First-principles data

Q: What does G0W0 from r2SCAN give for ordered InSb0.25P0.75 (space group P-4m2) (start: r²SCAN, carriers: holes)?
A: The G0W0 hole effective mass along the lightest direction is 0.20 m₀, the mh* (G0W0, heaviest direction) is 0.75 m₀, the assured hole density-of-states effective mass (G0W0) is 0.26 m₀, the G₀W₀ valence-band complexity factor is 1.0 and the assured hole complexity factor (G0W0) is 1.0.